compound & space group & method & resistivity–mean free path product along the worst axis [×10⁻¹⁶ Ω m²] \\
\hline
AgRh₂Zr₃ & P4/mmm, no. 123 & r2SCAN & 25.2 \\